{"formula": "PdAs2F12", "sg": "P-1", "xc": "r2SCAN+rVV10 and r2SCAN", "strongest infrared line [cm-1]": 317, "strongest infrared line's intensity [km/mol]": 617, "total infrared intensity [km/mol]": 3303, "highest polar longitudinal frequency [cm-1]": 783}
{"formula": "Ga2Se2S", "sg": "Cc", "case": "conduction electrons", "xc": "r2SCAN+SOC", "Seebeck coefficient at 600 K (doping 1e+18 per cm³) [μV/K]": -396, "Seebeck coefficient at 600 K (doping 1e+19 per cm³) [μV/K]": -207, "Seebeck coefficient at 600 K (doping 1e+20 per cm³) [μV/K]": -76}